We ran DD-r2SCAN on As(Ge)-Oᵢ in alpha-Ge (in its lowest form at each charge) and found that its relaxation volume (charge state +1, electron reservoir at the VBM) is 15.7 Å³, its relaxation volume ΔV_rel of the +1 charge state, Fermi energy at the conduction band edge is 23.5 Å³, its lower bound over defect orientations of the formation energy change per unit tensile biaxial strain in the (001) plane, charge +1, Fermi level at VBM is -99 meV/%, its (dE_f/dε_∥)_max over orientations, (001) biaxial strain, tension positive, q = +1, EF = E_VBM is -92 meV/%, its strain sensitivity of the defect formation energy under [110] uniaxial tensile stress, signed minimum over orientations (q = +1, Fermi level at VBM) is -86 meV/% and its max. dE_f/dε over orientations (uniaxial stress ∥ [110], tensile ε > 0, q = +1, EF = E_VBM) is -5 meV/%.

When a Ta(Al) center in β-NiAl is calculated with GGA-PBEsol (remark: not checked against measurements), the defect relaxation volume is 6.5 Å³, the dE_f/dε for biaxial strain in the (001) plane, tension positive is -48 meV/% and the dE_f/dε (uniaxial stress ∥ [100], tensile ε > 0) is -15 meV/%.